formula  space group  functional  minimum optical phonon frequency ω_min at the Γ point (imaginary modes negative) [cm^-1]
SrCa4MgS6  C2/m  SevenNet-0+D3(BJ) (machine-learned potential)  102.9